Computed values

a mean-field microkinetic model on r2SCAN+rVV10//rev-vdW-DF2 (worse than guessing on published processes) gives Ir thermal ALD on Ir(111) with IrF6 as the precursor and H2 as the co-reactant (doses: 10 Pa for 2 s then 100 Pa for 10 s, with 5 s purges) (remark: this model missed its lab check; no growth of Ir; that may be false, as this functional puts deposition too far uphill) a net Ir deposition per ALD cycle at 100 °C of 0.00 atoms/nm², a net Ir deposition per ALD cycle at 200 °C of 0.00 atoms/nm², a net Ir deposition per ALD cycle at 300 °C of 0.00 atoms/nm² and a net Ir deposition per ALD cycle at 400 °C of 0.00 atoms/nm².
a mean-field microkinetic model on RPBE//rev-vdW-DF2 (worse than guessing on published processes) predicts that thermal ALD of IrSi on Si-terminated IrSi(011) (axes b < a < c) from Ir(CH2CHCH2)(CO)3, then SiCl4, then H2 (doses: 10 Pa for 2 s then 100 Pa for 10 s then 100 Pa for 10 s, with 5 s purges) (remark: this model missed its lab check; growth from the precursor alone may be false; the model has no sink for the precursor's carbon, so any that stays limits growth; self-limited growth, off the film's composition, with solid C favoured; not yet steady) has a net Ir deposition per ALD cycle at 200 °C of 0.66 atoms/nm² and a net Si deposition per ALD cycle at 200 °C of 0.00 atoms/nm².